Calculated properties

Calculations on RePbF₆ in R-3, rhombohedral with MACE-MPA-0 (machine-learned potential) yield an atomic volume of 21 Å³/atom.
With revTPSS, we obtain for CdMg₂TeSe₂ in Cc, monoclinic (remark: doubtful: it includes the strain energy of another functional's geometry) a ΔEf of -0.9 eV per atom.